Compound; Case; Theory; Remark; Result
amorphous indium gallium zinc oxide with an atomic ratio of In:Ga:Zn = 1:4:1; "O atom (neighbours Ga at 1.83 Å (which has 4 O), Zn at 2.04 Å (4 O), In at 2.20 Å (6 O); 3.07 Å from the defect) at an O vacancy (charge +1; the missing O was bonded to 1 Ga and 2 Zn; nearest metals Ga at 1.8 Å, Zn at 2.0 Å, Zn at 2.3 Å, Ga at 3.2 Å and Ga at 3.5 Å)"; HSE06 on r2SCAN geometries; "a learned potential made the glass; this form is never the stable one in HSE06"; "N_s↑ − N_s↓ in the atom's PAW sphere 0.003 electrons; p spin population ρ_p inside the atom's PAW sphere 0.028 electrons"
slab of Al0.25Ga0.75N with Si3N4-covered polar faces; "N atom (bonded to 2 Si at 1.72 Å and 1 Ga at 1.89 Å; 4.9 Å from the defect's centre; 1.1 Å into the amorphous Si3N4 from the interface at the metal face (0001) of Al0.25Ga0.75N) at interstitial H (charge -1; 4.9 Å into the amorphous Si3N4 from the interface at the metal face (0001) of Al0.25Ga0.75N) in a stack"; HSE06 ΔSCF; "atoms' shifts narrowly missed their lab check; one small model of the interface"; N 1s core-level shift relative to the same atom in the defect-free structure -0.24 eV